interstitial H in non-crystalline In-Zn oxide of metal ratio In:Zn = 1:1, Δμ = 0 relative to ½H$_2$, E$_F$ = CBM, sample 4 with 162 atoms by HISS (remark: a learned potential made the glass; not checked against measurements; corrected for the glass's own relaxation) → minimum formation energy among the sites for charge +1 -1.07 eV
clean β-Si$_3$N$_4$(0001) surface, band of the rock of CH3 bonded to N (the 2nd highest in wavenumber of 3 such; 6 modes per cell) at the reacting site after the step Hf(NEtMe)4 → Hf(NEtMe)3* + NEtMe*, lateral cell size 1.5 nm² by rev-vdW-DF2 (remark: such values missed their lab check in r2SCAN+rVV10; the product may have lower forms) → intensity-weighted band centre (harmonic) 1122 1/cm
gas-phase reaction ZnMeF → ZnF + Me by a collision-limit estimate on ωB97M-V//PBE0-D3(BJ) (remark: not checked against measurements) → upper-limit estimate of log10(k$_∞$ / s⁻¹) at T = 200 °C -17.7, upper-limit estimate of log10(k$_∞$ / s⁻¹) at T = 300 °C -11.5, upper-limit estimate of log10(k$_∞$ / s⁻¹) at T = 400 °C -7.1
free-standing (110) slab of tetragonal (P42/nmc) HfO$_2$ with 4 cation layers, indexed with a = 3.6 Å, b = 3.6 Å, c = 5.2 Å, no adsorbates, symmetry imposed by one-shot HSE06 on r2SCAN+rVV10 orbitals and geometries (remark: not checked against measurements; keeps its phase only while its symmetry is held; the k-mesh can miss a band edge) → electron affinity from the bulk CBM, averaged over both surfaces 2.71 eV
single Ru atom on freestanding 1T-SnS$_2$ monolayer with one S vacancy in the top S layer by RPBE on r2SCAN+rVV10 geometries (remark: not checked against measurements; from below, a trap on the path costs more to leave) → activation energy for passing through the sheet from above, starting from the landing site 2.02 eV, permeation barrier through the sheet from the lower side, relative to the adsorption site where the atom lands 1.75 eV
Si$_2$N$_2$O (Cmc2$_1$), Al-for-Si substitution, charge 0, spin 1/2, about C1 symmetry, nucleus: N with 3 Si at 1.71 to 1.73 Å, 2.77 Å from the atom with the most spin by HSE06 → ¹⁴N Fermi contact hyperfine constant 1.11 MHz, ¹⁴N anisotropic hyperfine constant b (A∥ = a + 2b) 2.21 MHz, ¹⁴N nuclear quadrupole coupling constant -1.89 MHz, asymmetry parameter η 0.08, ∫(ρ↑ − ρ↓) dV over the atom's Voronoi cell 0.037 electrons, s-projected spin magnetization within the atom's PAW sphere 0.001 electrons
diffusion of the interstitial N along the (211) twin boundary in θ-CuAl2 by PBEsol (remark: not checked against measurements) → segregation energy relative to the same defect in bulk CuAl$_2$ (negative = favourable) -0.24 eV
Pca2₁ ZrO$_2$ with La on 6.25% and W on 3.12% of the cation sites, σ = 0, Zr$_{29}$La$_2$WO$_{64}$ SQS (one configuration), monodomain, direction 1 = longest axis, direction 3 = +P defined from the fluorite structure by r2SCAN (remark: not checked against measurements) → C$_{11}$ 270 GPa, C$_{22}$ 346 GPa, C$_{33}$ 350 GPa, C$_{23}$ 117 GPa, C$_{13}$ 84 GPa, C$_{12}$ 101 GPa
tetragonal (P42/nmc) Hf$_{0.5}$Zr$_{0.5}$O$_2$ doped with 6.25 at.% Ge (cation basis), on a (111) polar-phase template at +2% epitaxial strain, in its own energetically favored orientation, one Hf$_{15}$Zr$_{15}$Ge$_2$O$_{64}$ quasirandom configuration by r2SCAN+rVV10 (remark: not checked against measurements; the tetragonal cell is distorted, and is tetragonal only on average) → computed bandgap energy (counting any defect levels) 4.7 eV
SiH$_3$Cl_ads → SiH$_3$_ads + Cl_ads on silicon-terminated TaSi$_2$(10$\bar{1}$2) by rev-vdW-DF2 (remark: this method missed its lab check; it probably has a faster way to split) → E$_{TS}$ − E$_{IS}$, with the adsorbed reactant as initial state 0.25 eV, apparent activation barrier, referenced to the gas-phase reactant -0.71 eV
the gas-phase ligand exchange NbI5 + Al(CH3)3 → Nb(CH3)I4 + Al(CH3)2I by ωB97X-D3(BJ) → distance between the Nb and I atoms of the reacting bond in the first reactant 2.60 Å, Nb–I Mayer bond order in the first reactant (reacting bond) 1.27, atomic charge of Nb in the first reactant from Hirshfeld population analysis 0.46 e, bond distance d(Al–C) (reactant 2, reacting bond) 1.96 Å, Mayer bond order (MBO) of the reactive Al–C bond in the second reactant 1.05, net atomic charge of Al in the second reactant from Hirshfeld analysis 0.59 e
non-crystalline InGaZnO$_4$ formed by cooling at 3 kelvin per picosecond, Zn atom (neighbours O at 1.93, 1.95 and 2.03 Å; H at 1.65 Å; nearest metal Zn at 2.54 Å; 1.65 Å from the defect) at an O vacancy holding two H (charge 0; as two H on metals; the missing O was bonded to 1 In, 1 Ga and 1 Zn; nearest metals Zn at 2.1 Å, In at 2.1 Å, Zn at 2.7 Å, Ga at 3.0 Å and Ga at 3.1 Å) by r2SCAN ΔSCF (remark: not checked against measurements; a learned potential made the glass) → zinc 2p core-level binding energy minus its mean value in the film without defects 0.07 eV
[VO$_4$]³⁻ in aqueous solution, tetrahedral shape, 2S + 1 = 1 by B3LYP-D4/C-PCM with no outer waters → highest harmonic vibrational frequency 820 1/cm
gas-phase reaction LuH3 → LuH2 + H by PBE0-D3(BJ) (remark: not checked against measurements) → bond dissociation energy at 298 K (as an enthalpy) 284.8 kJ mol⁻¹, ΔS$_{rxn}$ at 298 K and 1 bar 106 J/(mol K)
bare Ru(0001), reaction Ru(C6H6)(chd) → C12H13Ru* + H* (by C-H scission; Ru(C6H6)(chd) = (benzene)(1,3-cyclohexadiene)ruthenium) at a full inhibitor layer of bis(dimethylamino)dimethylsilane (bound by SiMe2(NMe2)2 → SiC6H17N2* + ½ H2; 1.9 per nm²), less one molecule per cell,, 1.57 nm² cell by r2SCAN+rVV10 → reacting C···H separation at the transition state 1.49 Å, reacting H···Ru separation at the transition state 1.67 Å, reacting C···Ru separation at the transition state 2.15 Å
hydroxylated α-Al2O3(0001), with 15.3 bridging OH per nm², surface O atom (bonded to H and 2 Al, and to Ga of the adsorbate; donating 2 H bonds to O; 0.1 Å above the adsorbate-free surface's top heavy atom) beside intact adsorbed GaEt3, coverage 0.73 per nm² by PBEsol ΔSCF on r2SCAN+rVV10 geometries (remark: its lab check passed, but had no case like this) → E$_B$(O 1s) (adsorbate-free surface E$_{vac}$ = 0, calibrated to one experimental line) 535.93 eV, O 1s BE shift from the substrate signal 1.59 eV
elementary step (CH$_3$)$_3$CNH$_2$* → (CH$_3$)$_3$CNH* + H* on the N-terminated (10$\bar{1}$1) surface of ε-phase TaN by rev-vdW-DF2 (remark: this method missed its lab check) → E$_{TS}$ − E$_{IS}$, with the adsorbed reactant as initial state 0.82 eV, apparent activation barrier, referenced to the gas-phase reactant -1.14 eV
cyclo-C(CH$_2$)CHCHCHCHCH adsorbed on Mo(110) by rev-vdW-DF2 → net Bader charge of the adsorbate -1.25 e, Δφ on adsorption at 1.12 nm² per adsorbate -0.75 eV, maximum harmonic vibrational wavenumber of the adsorbate 3079 1/cm
the reaction Nb(CH3)3Cl2* + SiCl3* → Nb(CH3)3Cl* + SiCl4* on Si-terminated NbSi2(10-12) by RPBE//rev-vdW-DF2 (remark: this method puts whole depositions too far uphill) → reaction energy with each species adsorbed separately -0.36 eV
the reaction Al(CH3CH(CH2)CH3)2(CH3)* → Al(CH3CH(CH2)CH3)2* + CH3* on Al-terminated Al3Ta(110) by harmonic transition-state theory on optB88-vdW//rev-vdW-DF2 (remark: the same calculation in rev-vdW-DF2 missed its lab check on barriers; a bond is so stretched that an adsorbate may be little more than its pieces) → decadic logarithm of the forward rate coefficient in s⁻¹ at 200 °C 7.6, decadic logarithm of the forward rate coefficient in s⁻¹ at 300 °C 8.5, decadic logarithm of the forward rate coefficient in s⁻¹ at 400 °C 9.2
gas-phase dissociative electron attachment e⁻ + MoMeF5 → MoF5⁻ + CH3 by r2SCAN-D4//ωB97X-D3(BJ) (remark: not checked against measurements) → 0 K thermochemical threshold energy -1.66 eV
gaseous InHFCl, name: chlorofluorohydridoindium by ωB97X-D3(BJ) → Hirshfeld charge on In 0.70 e, Hirshfeld charge on H -0.08 e, Hirshfeld charge on F -0.37 e, Hirshfeld charge on Cl -0.25 e
clean Si(001)-(2×1) surface, band of the antisymmetric Si-H stretch of SiH2 bonded to C and Ge (one mode per cell) at the reacting site after the step SiH3CH3(g) → SiH2CH3* + H* (at neighbouring atoms of two dimers in one row (bare Si and bare Ge)), lateral cell size 2.4 nm² by PBEsol (remark: the product may have lower forms) → mean internuclear distance r of the bonds taking part in the stretch 1.499 Å
amorphous In-Ga-O with In:Ga = 1:2, In atom (bonded to 6 O; 3.96 Å from the defect) at an O vacancy holding one H (charge -1; as H on metal; the missing O was bonded to 1 In and 3 Ga; nearest metals In at 2.0 Å, Ga at 2.1 Å, Ga at 2.2 Å, Ga at 2.4 Å and Ga at 3.2 Å) by r2SCAN (remark: such values missed their lab check, which had only other elements; a learned potential made the glass; metals trap two of the electrons, and in HSE06 such forms are almost never as stable as charge +1; the sign means little, as η is near 1) → indium-115 quadrupolar coupling C_Q 214 MHz, electric field gradient asymmetry parameter 0.90